Compound  Symmetry  Case  Theory  Remark  Result
alpha-quartz GeO2  P3121  -0.75% uniaxial strain along [11-20]  MACE-MPA-0 (machine-learned potential)  -  strain energy 0.133 meV/atom; uniaxial normal stress (compression negative) -0.391 GPa
SrCu2O2  I41/amd  +1.6% biaxial strain in the (001) plane, other dimensions held  MACE-MPA-0 (machine-learned potential)  -  strain energy 3.119 meV/atom; half-trace of the in-plane stress tensor (compression negative) 2.013 GPa
hexagonal WMoS2Se2  P-6m2, #187  (0001) biaxial strain, ε∥ = +1%, ε⊥ = 0  PBEsol+D3(BJ)-ATM  -  strain energy 3.114 meV/atom; half-trace of the in-plane stress tensor (compression negative) 2.767 GPa
rhombohedral MgSnCSe  R3m, #160  ε_[11-20] = -2.4%, uniaxial  MACE-MPA-0 (machine-learned potential)  -  strain energy 3.611 meV/atom; uniaxial normal stress (compression negative) -2.296 GPa
Zn5S4Te  I-4m2  -1.5% biaxial strain in the (001) plane  Stillinger-Weber (force field)  -  strain energy 3.867 meV/atom; half-trace of the in-plane stress tensor (compression negative) -1.854 GPa
monoclinic W3MoSi8  P2/m, #10  (010) biaxial strain, ε = -3%  PET-MAD-S 1.6 (machine-learned potential)  -  strain energy 45.52 meV/atom; half-trace of the in-plane stress tensor (compression negative) -19.74 GPa
rhombohedral K4ZnP2  R-3m, #166  (0001) biaxial strain, ε∥ = +1%, ε⊥ = 0  PBE  -  strain energy 1.119 meV/atom; half-trace of the in-plane stress tensor (compression negative) 0.495 GPa
SnSi7C8  Cm  -3% uniaxial strain along [001]  PET-OMat-S (machine-learned potential)  -  strain energy 12.39 meV/atom; uniaxial normal stress (compression negative) -11.96 GPa
tetragonal Ag2ZnSnTe4  I-42m, #121  ε_[001] = -3%, uniaxial  PBE  -  strain energy 2.284 meV/atom; uniaxial normal stress (compression negative) -0.698 GPa
cubic RbCdF3  Pm-3m, #221  (110) biaxial strain, ε = -1.5%  PBE  -  strain energy 2.654 meV/atom; half-trace of the in-plane stress tensor (compression negative) -1.359 GPa
hexagonal GeSb4Te7  P-3m1, #164  (0001) biaxial strain, ε = +1%  rVV10  -  strain energy 1.332 meV/atom; half-trace of the in-plane stress tensor (compression negative) 0.644 GPa
trigonal ZrNb2MoN4  P-3m1, #164  (11-20) biaxial strain, ε = +2%  PET-OMAD-S (machine-learned potential)  -  strain energy 16.14 meV/atom; half-trace of the in-plane stress tensor (compression negative) 11.77 GPa
ZrNb3C4  R-3m  +3% biaxial strain in the (0001) plane  PET-OMAD-S (machine-learned potential)  -  strain energy 27.11 meV/atom; half-trace of the in-plane stress tensor (compression negative) 12.68 GPa
BN  Fmm2  -2.4% biaxial strain in the (010) plane  GFN1-xTB (tight binding)  -  strain energy 38.50 meV/atom; half-trace of the in-plane stress tensor (compression negative) -29.31 GPa
rhombohedral InGaO3  R32, #155  [0001]–[1-100] shear strain: +4.5%  MACE-MPA-0+D3(BJ) (machine-learned potential)  -  strain energy 4.952 meV/atom; stress in shear 3.078 GPa
Mg2SiSe6S  -  2D form, biaxial in-plane strain ε = +0.75%  PET-OMat-S (machine-learned potential)  doubtful: the cells may differ in a second way, such as a distortion that only some of them made, so their differences needn't come from the stated change  strain energy 43.51 meV/atom; avg. in-plane σ2D (tension > 0) 2.640 N/m